| crystal | case | method | remark | IIR per cell (E ⊥ surface) [km/mol] |
|---|---|---|---|---|
| α-cristobalite SiO2(101) with 4.9 single silanols per nm² | band of the antisymmetric Hf-Cl stretch of Cl bonded to Hf (the higher in wavenumber of 2 such; one mode per cell) at the reacting site after the step Hf-O-H* + HfCl4 → Hf-O-HfCl3* + HCl (earlier: HfCl4 binds at O-H and loses Cl as HCl, then H2O replaces the grafted group's Cl with OH, releasing HCl (three times)), 1.6 nm² cell | DFT (PBEsol) | not checked against measurements; the product may have lower forms; less sure, as it couples to atoms that were held | 40 |
| Si(110) surface with all other sites capped by H | band of the Si-Cl stretch of Cl bonded to Si (one mode per cell) at the reacting site before the step SiH2Cl* → SiH* + HCl(g) (at two bonded surface atoms (Ge-SiH2Cl and Ge-H)), 1.3 nm² per periodic cell | r²SCAN+rVV10 | not checked against measurements; this method's intensities are noisy on Si and Ge, and weak ones by twofold or more | 31 |
| NH2/NH-terminated β-Si3N4(0001) (6.0 NH2 nm⁻², 6.0 NH nm⁻²) | band of the N-H stretch of weakly hydrogen-bonded NH bonded to two Si (one mode per cell) at the reacting site before the step N-H* + SiMe2(NMe2)2 → N-SiMe2(NMe2)* + HNMe2, 1.5 nm² per periodic cell | r²SCAN+rVV10 | not checked against measurements | 11 |